Calculated properties

bulk solid phase of GaF3 (R-3c), etch reaction GaF3(s) + DME(g) → GaF3(DME)(g) (DME = 1,2-dimethoxyethane); r2SCAN+rVV10; overall reaction energy per atom removed: 1.33 eV
F-covered monoclinic HfO2(-111), 18.3 F atoms/nm², reaction Hf* + 4 F* + 2 NH3(g) → Hf vacancy + HfF4(NH3)2(g) at a top Hf atom (originally bonded to 6 F; already out on the surface, 6.3 Å from its lattice site), rebuilt surface, 1.31 nm² simulation cell; RPBE//r2SCAN+rVV10 (remark: not checked against measurements; the surface has many rebuilt forms, and lower ones may exist; the surface is metastable, as it has a lower form); overall reaction energy per atom removed: -0.34 eV